Simulation summary

MgY2Sc(110) surface (P4mm), t_film = 14.9 Å
functional: HISS
work function: 3.15 eV

TaCoNiSi3(11-20) surface (R3m), t_film = 3.9 Å
functional: hybrid DFT (HSE06)
density of states within about 0.2 eV of the Fermi level: 0.337 states/eV per atom

PtZn7 (Fm-3m), Ga-for-Pt substitution, site fraction 1/4
functional: HSE12
density of states within about 0.4 eV of the Fermi level: 0.254 states/eV per atom

NbAuSe2 (P63/mmc)
functional: DFT (PBEsol)
remark: without LO-TO splitting
highest zone-center phonon: 351 cm-1

LiAg2SbS4 (I-4), neutral Ag-on-Sb antisite, 32-atom cell, from the pure elements
functional: SevenNet-l3i5 (machine-learned potential)
formation energy: 3.34 eV

Sr2AlO4 (I4/mmm)
functional: DFT (r2SCAN)
volume: 12.8 Å³/atom

ScCoGa3 (Pm-3m), Li-for-Ga substitution (14-fold site), site fraction 1/18
functional: rVV10
substitution energy: -0.35 eV

Nb2W4Mo3 (P-3m1), neutral W-on-Mo antisite (next to 8 W), supercell size: 36 atoms
functional: DFT (r2SCAN)
mean outward shift of the defect site's first shell of neighbours: 0.001 Å
largest shift of a host atom: 0.002 Å

alpha-P3N5 (C2/c), C substituting for N (site 2 of 3), 1 in 20
functional: r²SCAN+D3(BJ)-ATM
calculated widest gap near the Fermi level: 2.494 eV
calculated gap between filled and empty levels: 1.354 eV
expt.: P3N5 (amorphous): optical gap = 5.1 eV (film, approximate value)

ilmenite-type ZnTiO3 (R-3), Hf-for-Zn substitution, dopant: Hf, 12.5%
functional: AM05
net spin moment of the cell: 1.976 μB
largest spin moment on one atom: 0.256 μB

Ca2Mg3Y (P4/mmm), Cd substituting for Mg (14-fold site), 1 in 12
functional: vdW-DF-cx
density of states within about 0.4 eV of the Fermi level: 0.908 states/eV per atom

ordered Ge0.2Si0.8 (I41/a), Sb-for-Ge substitution, site fraction 1/8
functional: DFT (r2SCAN)
lattice constant a: 8.700 Å
lattice constant c: 5.496 Å
mean distance from the doped site to its 4 nearest neighbours: 2.580 Å
change in volume per atom: 0.940 %